First-principles data

Calculations on the (11-21) ZrNiAl surface (#189) with r²SCAN (remark: on the NiAl side of (11−21), next to Ni and Zr) yield a r2SCAN energy of H<sub>2</sub> fragments coadsorbed on neighboring sites of -1.73 eV.
Calculations on the (114) Zn<sub>7</sub>AlSn<sub>8</sub>As<sub>16</sub> surface (#82) with r²SCAN yield a surface energy σ of 0.61 J/m2.
Calculations on Tb<sub>3</sub>NiSi<sub>2</sub> (#62) with r²SCAN yield a mass per unit volume of 7.46 g/cm3, an energy above the lowest-energy combination of other phases of -33 meV/atom and a density of states at the Fermi level of 0.39 per eV per atom.
Calculations on the (010) LaSn<sub>2</sub> surface (#65) with r²SCAN yield a r2SCAN E<sub>ads</sub>(H<sub>2</sub>O, molecular) of -0.66 eV.
With r²SCAN+rVV10, we obtain for anti-rutile Ti<sub>2</sub>N a magnetic moment of 0.00 Bohr magnetons per atom.
Calculations on Sr<sub>2</sub>ScSbO<sub>6</sub> (#14) with an optimally tuned hybrid (PBE-based, with a spin-orbit correction) yield an offset of the lowest direct gap above the band gap, calculated with the optimally tuned hybrid of 0.00 eV.
Calculations on BaAl<sub>5</sub> (#191) with r²SCAN+rVV10 yield a volume per atom of 21.6 A^3/atom.
Calculations on the (110) SrGaN surface (#129) with the study of adsorption in HSE06+D4 (starting from r²SCAN's structures) yield a ΔE_H* (HSE06+D4) of -1.10 eV.
With r²SCAN, we obtain for tetragonal Rh₂SnTb (I4/mmm, No. 139) (remark: 4f moments left out) a magnetic moment of 0.00 Bohr magnetons per atom.
Calculations on the (010) Ca<sub>16</sub>CuSi<sub>7</sub>O<sub>32</sub> surface (#1) with r²SCAN yield a surface energy σ of 0.95 J/m2.
Calculations on Ba<sub>3</sub>In<sub>2</sub>O<sub>6</sub> (#139) with r²SCAN yield a r2SCAN full-QHA average linear CTE at 300 K of 14.2 ppm/K and a proportion of the positive part of the thermal expansion coefficient α at 300 K cancelled by phonons with Grüneisen parameter γ < 0, from the r2SCAN functional of 0.00 %.
With HSE06, we obtain for MgInGaTe<sub>4</sub> (#82) a volume per atom of 34.1 A^3/atom.